DFT results

We ran HSE06 hybrid DFT on aluminum-site nickel (Ni_{Al}) in sapphire (Al₂O₃) (net spin 1 μB at charge 0 and 2 μB at charge -1) (remark: the carrier changes its orbital on the way; from an extrapolated curve; such barriers missed their lab check, and real ones can be far lower) and found that its hole capture barrier Eb (classical, CCD, initial charge state q = -1) is 0.17 eV. We ran transition-state theory with Eckart tunneling on PW6B95-D3(BJ)//ωB97X-D3(BJ) on the bimolecular gas-phase exchange SiH₃I + BH₃ → SiH₄ + BH₂I (remark: not checked against measurements) and found that its log10 of the bimolecular rate constant in cm³/(molecule·s) at 100 °C (high-pressure limit) is -17.4, its log10 of the bimolecular rate constant in cm³/(molecule·s) at 200 °C (high-pressure limit) is -16.4, its log10 of the bimolecular rate constant in cm³/(molecule·s) at 300 °C (high-pressure limit) is -15.8 and its log10 of the bimolecular rate constant in cm³/(molecule·s) at 400 °C (high-pressure limit) is -15.3. We ran PBEsol on HSE06 geometries on Al on Hf's site next to F on O's site in HfO2 (space group Pca21) (charge -1, spin 1/2, on the O site with 3 Hf at a mean 2.10 Å, about C1 symmetry, nucleus: Hf with 7 O at 2.04 to 2.27 Å, 5.94 Å from the atom with the most spin) (remark: this charge is never the stable one; the electron may be partly the host's own) and found that its spin-up minus spin-down electron count in the atom's Voronoi cell is 0.004 electrons. When the elementary step CH₂CNCCH₂* → CH₂CNCCH* + H* at the Co/Si-terminated (110) surface of CoSi₂ is calculated with harmonic transition-state theory on RPBE//rev-vdW-DF2, the base-10 logarithm of the forward reaction rate constant in s⁻¹ at 200 °C is 3.0, the base-10 logarithm of the forward reaction rate constant in s⁻¹ at 300 °C is 4.7, the base-10 logarithm of the forward reaction rate constant in s⁻¹ at 400 °C is 5.9 and the log10 kb (s⁻¹ per site, unit coverages) at 300 °C is 9.7. We ran rev-vdW-DF2 on NH₂* on CO-precovered Rh(111), 9.9 CO nm⁻² (1.01 nm² cell) and found that its shortest N-Rh distance (adsorbate N, surface Rh) is 2.05 Å and its N–H bond length in the adsorbate is 1.03 Å. We ran HSE06 (partly with r2SCAN force constants) + T-matrix and Boltzmann transport on Na on In's site in bixbyite In2O3 (space group Ia-3) (C2-symmetric In site, charge -2, no free-carrier scattering, 1e20 defects/cm³) (remark: the same calculation in r2SCAN missed its lab check on dopants that give free carriers; the defect's scattering is probably a little low; the change in the bonds probably reaches beyond the atoms calculated) and found that its average inverse relaxation time for phonon-defect scattering at 0.5 THz (force-constant change ΔK only) is 0.017 ns⁻¹, its average inverse relaxation time for phonon-defect scattering at 1 THz (force-constant change ΔK only) is 0.29 ns⁻¹, its average inverse relaxation time for phonon-defect scattering at 1.5 THz (force-constant change ΔK only) is 1.8 ns⁻¹, its average inverse relaxation time for phonon-defect scattering at 2 THz (force-constant change ΔK only) is 13 ns⁻¹, its average inverse relaxation time for phonon-defect scattering at 3 THz (force-constant change ΔK only) is 67 ns⁻¹ and its average inverse relaxation time for phonon-defect scattering at 4 THz (force-constant change ΔK only) is 78 ns⁻¹. We ran HSE06 ΔSCF on r2SCAN+rVV10 geometries on a Zn atom (in C2H5Zn; bonded to C, and to 2 N of the surface) of reacted ZnEt2 (split into C2H5Zn (on N) and C2H5 (on Si)) on adsorbate-free β-Si₃N₄(101̄0) (coverage 0.76 per nm²) (remark: not checked against measurements; other products may be lower) and found that its Zn 2p3/2 core-level shift vs. Zn bonded to 2 C in gas-phase diethylzinc is -1.24 eV. We ran rev-vdW-DF2 on H loss from Si₃H₈* to give SiH₃SiH₂SiH₂* and H* on the Si-terminated (101̄2) facet of NbSi₂ already carrying 9.1 Cl adatoms per nm² (1.53 nm² cell) (remark: this method missed its lab check on clean surfaces' barriers; the surface itself rearranges; an adsorbed state may be short-lived; it may split as it lands; the layer has a lower arrangement that the search missed; the layer rearranges into a higher form than its reference, and a lower one may exist; the search may have missed a lower arrangement of the layer; may include a further rebuilding of the surface; the barrier may be far too high, as the top wasn't joined to the reactant; getting through the layer probably has a higher barrier; no saddle, as the path falls straight to the products; further bonds break past the saddle) and found that its ΔE_max of the proposed path vs. adsorbed reactant is 0.67 eV. We ran RPBE//r2SCAN+rVV10 on the reaction Hf* + 4 F* + Hacac(g) → Hf vacancy + HfF3(acac)(g) + HF(g) at a top Hf atom (originally bonded to 6 F) on amorphous-state HfOF₂ (1.39 nm² cell) (remark: r2SCAN+rVV10 missed its lab check on which materials etch; one site of one small amorphous model) and found that its total reaction energy per atom removed is 0.81 eV. We ran r2SCAN on HSE06 geometries on a lanthanum–lanthanum defect pair (La_{Hf}–La_{Zr}) in ordered Hf₀.₅Zr₀.₅O₂ (space group Pc, #7) (polar orthorhombic phase, Hf and Zr in alternate (001) planes, charge -1, spin 1/2, about C1 symmetry, nucleus: Hf with 7 O at 1.99 to 2.23 Å, 2.21 Å from the atom with the most spin) (remark: this charge is never the stable one; the defect's images may have set the spin's place; the isotropic part lacks core polarization) and found that its isotropic component of the ¹⁷⁷Hf hyperfine tensor is -22.4 MHz and its axial part (A∥ − A_iso)/2 of the ¹⁷⁷Hf hyperfine tensor is -0.70 MHz. When a (111)-oriented rock-salt MgO/CaO superlattice (2 and 2 cation planes in turn, stress-free, space group R-3m, pseudocubic axes a ≤ b ≤ c) is calculated with r2SCAN+rVV10 (remark: this method missed its lab check), the frequency of the soft mode polarized along a is 302 cm-1, the soft-mode frequency along the b axis is 302 cm-1, the c-axis soft-mode frequency is 302 cm-1, the relative weight of the soft mode in the phonon part of the permittivity (E ∥ a) is 0.30, the ratio of the soft-mode dielectric strength to the ionic permittivity along b is 0.30 and the Δε_soft/ε_ion along c is 0.30. When Ca on Ga's site next to Ge on Ga's site in beta-Ga2O3 (space group C2/m) (charge +1, spin 1/2, on the Ga site with 4 O at a mean 1.84 Å and the Ga site with 6 O at a mean 2.00 Å, about C1 symmetry, nucleus: Ge with 4 O at 1.73 to 1.77 Å, part of the defect, 4.85 Å from the atom with the most spin) is calculated with HSE06 hybrid DFT (remark: the isotropic part lacks core polarization), the ⁷³Ge Fermi contact hyperfine interaction is 0.10 MHz and the ⁷³Ge axial hyperfine parameter b (defined by A∥ = a + 2b) is -0.03 MHz. When Be on Ga's site next to P on N's site in wurtzite GaN (space group P63mc) (charge 0, spin 1/2, about Cs symmetry, nucleus: P with 3 Ga at 2.24 to 2.25 Å and 1 Be at 2.25 Å, part of the defect and with the most spin) is calculated with PBEsol on HSE06 geometries (remark: the isotropic part lacks core polarization; in a test radical the isotropic part was over 25% off the all-electron value), the isotropic hfcc a(³¹P) is 233 MHz and the ³¹P dipolar HFC A_dip (A∥ = A_iso + 2A_dip) is 156 MHz. We ran RPBE//rev-vdW-DF2 on the reaction N2O* → N2* + O* on Mo(110) precovered with 8.9 Cl per nm² (1.12 nm² cell) (remark: the layer rearranges into a higher form than its reference, and a lower one may exist; the barrier may be far too high, as the path may not begin at the reactant's lowest pose) and found that its transition-state energy relative to the separately adsorbed products is 3.90 eV. When the AbA–BcB stacking of bilayer WSSe with its S-W-Se sheets in S-to-S contact (at -4% biaxial strain, sites lettered from the bottom, anions in capitals) is calculated with optB86b-vdW (remark: not checked against measurements; sensitive to the choice of valence shells), the spacing of the atomic planes bounding the van der Waals gap is 3.082 Å. We ran r2SCAN meta-GGA on an O atom (bonded to 1 In and 3 Zn; 2.22 Å from the defect) at an O vacancy (charge 0; the missing O was bonded to 4 Zn; nearest metals Zn at 1.6 Å, Zn at 1.7 Å, Zn at 1.8 Å, Zn at 2.0 Å and Zn at 3.4 Å) in amorphous In-Zn oxide (In:Zn = 1:5) (remark: not checked against measurements; a learned potential made the glass; with the core hole its sign may differ) and found that its initial-state oxygen 1s core-electron binding energy minus its mean value in the film without defects is 0.03 eV and its O 1s BE shift (initial state only, same atom, defective minus pristine) is 0.20 eV. When the gas-phase dissociative ionization e⁻ + MnCp(CO)(NCMe) → Mn(CO)(NCMe) + Cp⁺ + 2 e⁻ (NCMe: acetonitrile) is calculated with PBE0-D3(BJ)//ωB97X-D3(BJ) (remark: not checked against measurements; a ground state's spin is unsure), the thermochemical onset at 0 K is 11.10 eV. When one extra Sb atom in Ir1 O2 (space group P4₂/mnm, #136) (having taken the site of one Ir, which it pushed off) is calculated with r2SCAN meta-GGA, the partial charge on antimony from Bader analysis is 3.05 e, the Sb magnetic moment is 0 μ_B, the Ω_rel is 15.1 Å^3 and the shortest Sb-O interatomic distance is 1.97 Å. When F on O's site next to Sn on Si's site in α-quartz SiO2 (space group P3221) (in its lowest form at each charge) is calculated with DD-r2SCAN (remark: the supercell may bias an open shell's anisotropy; not checked against measurements), the lowest principal elastic dipole moment at charge 0 (positive sign: defect expands the lattice) is 3.2 eV, the intermediate eigenvalue of the elastic dipole tensor in charge state 0 (positive for lattice expansion) is 8.2 eV and the highest principal component of the elastic dipole tensor, P_max (charge state 0, positive for expansion of the host) is 10.2 eV. When the band of the bend of OH bonded to In and Zr (the 3rd highest in wavenumber of 3 such; one mode per cell) at the reacting site after the step O-ZrCl3* + H2O → O-ZrCl2(OH)* + HCl (earlier: ZrCl4 binds at O-H and loses Cl as HCl) on a-InGaZnO₄ terminated by OH at an areal density of 6.9 nm⁻² (1.2 nm² cell) is calculated with rev-vdW-DF2 (remark: such values missed their lab check in r2SCAN+rVV10; one small patch, and a learned potential made the glass; other bonds also changed, which the equation doesn't show; the product may have lower forms), the band position (harmonic approximation) is 762 cm-1. We ran r2SCAN+rVV10 on Hf₀.₇₅Zr₀.₂₅O₂ in the polar orthorhombic phase (space group Pca2_1, No. 29) with uncompensated V_O on 6.25% of O sites (stress-free, one quasi-random Hf24Zr8O60 cell, uniform polarization reversal with oxygen crossing the cation planes, through Pbcm) and found that its mean displacement of the anion sublattice relative to the cation sublattice is 0.678 Å and its average effective charge carried by an anion during switching is -2.10 e. We ran r2SCAN-D4//ωB97X-D3(BJ) on the gas-phase protolysis WBr2F3 + HF → WBrF4 + HBr (remark: the same calculation in ωB97M-V missed its lab check on transition metals' reaction enthalpies; strong spin-orbit coupling is left out) and found that its enthalpy change of the reaction at 298 K is -8.9 kJ mol⁻¹. We ran optB88-vdW//rev-vdW-DF2 on HCOO adsorbed on the (101̄5) surface of ruthenium precovered with 0.6 p-cymene per nm² (1.69 nm² cell, cymene: p-cymene) (remark: the same calculation in rev-vdW-DF2 missed its lab check on clean surfaces; the search may have missed a lower arrangement of the layer) and found that its ΔEf (vs. H₂O(g), CH₄(g), H₂(g)) is -0.17 eV. When an In atom (bonded to 5 O; 3.23 Å from the defect) at an O vacancy with one H 2.3 Å away (charge -1; as H on metal; the missing O was bonded to 1 In and 2 Ga; the metals nearest to the vacant site are Ga at 1.7 Å, In at 1.7 Å, Ga at 2.2 Å, Zn at 3.2 Å and In at 3.2 Å) in In-Ga-Zn oxide (amorphous, 2:1:1 metal atomic ratio) is calculated with LAK on r2SCAN geometries (remark: such values missed their lab check, which had only other elements; a learned potential made the glass; it may ionize in a larger cell; metals trap two of the electrons, and in HSE06 such forms are almost never as stable as charge +1), the quadrupole coupling constant C_Q of ¹¹⁵In is 189 MHz.